Crystal  System  Theory  Remark  Result
isolated slab with 5 metal-atom layers built from bulk ferroelectric Pca21 ZrO2 in the (001) orientation  bulk P ∥ c, clean slab, +/− faces set by P as cut  r2SCAN+rVV10  not checked against measurements; the film left that phase as it relaxed, and what it became depends on the search  avg. O bond length (O CN = 2, negative polar face) 1.98 Å; average partial charge (Bader) of O with cation coordination number 2 at the negative polar surface -1.21 e; avg. O bond length (O CN = 3, negative polar face) 2.15 Å; average partial charge (Bader) of O with cation coordination number 3 at the negative polar surface -1.35 e
4-cation-layer rutile (P42/mnm) SnO2(110) slab in vacuum  pristine surfaces, ε_biaxial = -2%  r2SCAN+rVV10  not checked against measurements  average metal–oxygen bond distance for surface O bonded to 2 cations 1.97 Å; average net atomic charge (Bader) of surface oxygen with 2 cation neighbors -1.21 e; average metal–oxygen bond distance for surface O bonded to 3 cations 2.04 Å; average net atomic charge (Bader) of surface oxygen with 3 cation neighbors -1.27 e